First-principles data

rev-vdW-DF2 predicts that a neutral missing Se atom (site 2 of 5) in TaW3Se5Te3 (space group P3m1, no. 156) (48-atom cell, from the pure elements) (remark: doubtful: it includes the strain energy of another functional's geometry) has a defect formation enthalpy ΔHf of 3.61 eV.

revTPSS gives a neutral interstitial Cu atom in ordered PbS0.4Se0.6 (space group C2/m, no. 12) (30-atom cell, from the pure elements) (remark: doubtful: it includes the strain energy of another functional's geometry) a defect formation enthalpy ΔHf of 1.36 eV.

PBEsol gives a neutral interstitial N atom in ordered Sc2AsSe0.5S0.5 (space group P2/m, no. 10) (32-atom cell, from the pure elements) a defect formation enthalpy ΔHf of 0.69 eV.

r²SCAN+SOC predicts that a neutral W-on-Ni antisite (site 3 of 3) in WNi7 (space group P-6m2) (24-atom cell, W-rich) (remark: doubtful: it includes the strain energy of another functional's geometry) has a defect formation enthalpy ΔHf of 0.73 eV.

rev-vdW-DF2 predicts that neutral antisite S on the Se sublattice (site 4 of 4) in W3VS4Se4 (space group Cm, no. 8) (24-atom cell, from the pure elements) (remark: doubtful: it includes the strain energy of another functional's geometry) has a defect formation enthalpy ΔHf of -0.67 eV.

HSE06 gives a neutral missing Rh atom in RhSn4 (space group C2/m, no. 12) (30-atom cell, Rh-rich) (remark: doubtful: it includes the strain energy of another functional's geometry) a defect formation enthalpy ΔHf of 2.44 eV.

PBEsol predicts that a neutral As interstitial in La4BiAsSe2 (space group P2/m, no. 10) (32-atom cell, from the pure elements) has a defect formation enthalpy ΔHf of 1.64 eV.

PBEsol gives a neutral missing F atom in Cs3RhF6 (space group R-3, no. 148) (30-atom cell, from the pure elements) a defect formation enthalpy ΔHf of 4.33 eV.